Computed values

Calculations on Cs5Co9CuAs10 in #82 with r2SCAN yield a ρ_calc of 5.98 g/cm3, a decomposition energy ΔE_d (compound minus competing phases) of 16 meV/atom, a cohesion energy of 3.50 eV/atom and an electronic density of states at the Fermi level N(E_F) of 0.41 per eV per atom.

Calculations on AlHf6N4 in #166 with PBEsol yield a ρ_calc of 12.54 g/cm3, a decomposition energy ΔE_d (compound minus competing phases) of 50 meV/atom and an electronic density of states at the Fermi level N(E_F) of 0.31 per eV per atom.

With r2SCAN, we obtain for Ag2InAlSe4 in I-4 a ρ_calc of 5.32 g/cm3 and a cohesion energy of 3.37 eV/atom.

With r2SCAN, we obtain for ScWB3 in #63 a ρ_calc of 8.74 g/cm3, a decomposition energy ΔE_d (compound minus competing phases) of 39 meV/atom, a cohesion energy of 6.84 eV/atom and an electronic density of states at the Fermi level N(E_F) of 0.16 per eV per atom.